DFT results

Formula  Symmetry  Case  Method  Computed band-gap energy [eV]  measured
AgCuBr<sub>2</sub>  #156  ε<sub>biax</sub> = +1% in the (0001) plane  optB88-vdW  0.7  -
beta-B<sub>2</sub>HfO<sub>5</sub>  -  -  PW91  4.4  -
filled skutterudite LaRu<sub>4</sub>P<sub>12</sub>  -  -  PW91  0.0  band gap = 0 eV (filled skutterudite, a metal, no gap)
Hf<sub>2</sub>Ta<sub>3</sub>V<sub>2</sub>C<sub>7</sub>  #160  ε<sub>biax</sub> = +1.2% in the (0001) plane  PBE  0.0  -